DFT results

Q: What does DFT (PBEsol) give for HfNbF6 in Fm-3m, no. 225 (biaxial ε_∥ = +1%, (111) plane)?
A: The DOS within ~0.2 eV of E_F is 1.220 states/eV per atom, the strain energy per atom is -0.081 meV atom⁻¹ and the average of the two in-plane principal stresses (tension taken as positive) is -0.055 GPa.

Q: What does DFT (r2SCAN) give for Sn5C3Si2 in Imm2, no. 44?
A: The DOS within ~0.2 eV of E_F is 0.259 states/eV per atom.

Task: estimate the DFT (r2SCAN) result for Ba2LaCoO6 in Fm-3m, no. 225 (biaxial ε_∥ = +1%, (001) plane) (remark: doubtful).
Answer: DOS within ~0.2 eV of E_F 0.545 states/eV per atom and strain energy per atom 2.330 meV atom⁻¹

Q: What does DFT (PBEsol) give for HfWAg in P4/nmm, no. 129?
A: The DOS within ~0.2 eV of E_F is 0.465 states/eV per atom, the shear modulus (VRH average) is 75.19 GPa, the Young's modulus (Voigt–Reuss–Hill average) is 197.6 GPa, the single-crystal elastic constant C11 is 281.3 GPa, the single-crystal elastic constant C12 is 142.1 GPa and the single-crystal elastic constant C13 is 137.5 GPa.

Task: estimate the HSE12 result for NiAgSn2 in P21/m, no. 11 (uniaxial strain ∥ [010]: -4.5%, transverse dimensions constant).
Answer: DOS within ~0.2 eV of E_F 0.260 states/eV per atom

Q: What does r2SCAN-L give for NiSe2 in R-3m, no. 166 (lattice parameters set to NiS2 values)?
A: The DOS within ~0.2 eV of E_F is 0.590 states/eV per atom and the Fermi velocity averaged over the Fermi surface is 4.061 10⁵ m/s.

Q: What does DFT (r2SCAN) give for Mn2FeAs in F-43m, no. 216 (remark: doubtful)?
A: The DOS within ~0.2 eV of E_F is 0.431 states/eV per atom, the Fermi velocity averaged over the Fermi surface is 2.756 10⁵ m/s, the spin polarization near E_F is 97.75 % and the largest local spin magnetic moment μ_spin is 3.010 μB.

Task: estimate the DFT (PBEsol) result for RuZn7 in Fm-3m, no. 225 ([001] axis strained uniaxially by -2%).
Answer: DOS within ~0.2 eV of E_F 0.476 states/eV per atom and tension-positive uniaxial stress -1.849 GPa

Task: estimate the DFT (r2SCAN) result for SnSeTe in C2/m, no. 12 (biaxial ε_∥ = -0.5%, (100) plane) (remark: doubtful: the average over energy may be far from the value at the Fermi level itself, and can even change the other way).
Answer: DOS within ~0.2 eV of E_F 0.363 states/eV per atom

Task: estimate the rSCAN result for TaTiCo2 in P4/mmm, no. 123.
Answer: DOS within ~0.2 eV of E_F 1.323 states/eV per atom and Fermi velocity averaged over the Fermi surface 3.127 10⁵ m/s

Q: What does hybrid DFT (HSE06) give for Nb2TaC2 in C2/c, no. 15?
A: The DOS within ~0.2 eV of E_F is 0.285 states/eV per atom, the shear modulus (VRH average) is 150.2 GPa, the Young's modulus (Voigt–Reuss–Hill average) is 377.0 GPa, the ν_VRH is 0.255, the isotropic aggregate V_P is 6.734 km/s and the speed of sound (shear waves, polycrystal) is 3.861 km/s.

Task: estimate the DFT (PBEsol) result for Hf5RhIr4 in P4/mmm.
Answer: DOS within ~0.2 eV of E_F 0.774 states/eV per atom

Q: What does TM give for Hf6NO in R-3?
A: The DOS within ~0.2 eV of E_F is 0.459 states/eV per atom.

Task: estimate the hybrid DFT (HSE06) result for HfCr3C2N2 in C2/m, no. 12.
Answer: DOS within ~0.2 eV of E_F 0.185 states/eV per atom

Task: estimate the hybrid DFT (HSE06) result for α-Ti in P63/mmc.
Answer: DOS within ~0.2 eV of E_F 0.512 states/eV per atom and Fermi velocity averaged over the Fermi surface 4.843 10⁵ m/s

Task: estimate the hybrid DFT (HSE06) result for Sr2Cu2SnGe3 in Amm2.
Answer: DOS within ~0.2 eV of E_F 0.282 states/eV per atom